Formula	Space group	Theory	Result
Ga2Al3Ge3Te4	Pmn21	r2SCAN+rVV10	E_exf per unit area 16.8 meV/Å^2
carbon in −0.85%-strained Al₁₇Ga₂₉B₂N₄₈	-	r2SCAN (Freysoldt)	depth of the (+1/−1) charge-state transition level 0.0135 eV; correlation energy (U) 0.0602 eV
EuSF	P4/nmm	r2SCAN, with faces that a learned potential relaxed and DFT didn't	nanoparticle formation energy ΔEf at a size of 5 nm, using slab models relaxed only with a machine-learned interatomic potential -2.783 eV per atom
BaYS₂	Fd3̄m	r²SCAN	density 4.64 g/cm3; decomposition energy (negative if stable) 27 meV/atom; cohesion energy 5.33 eV per atom; total density of states (TDOS) at EF 0.36 per eV per atom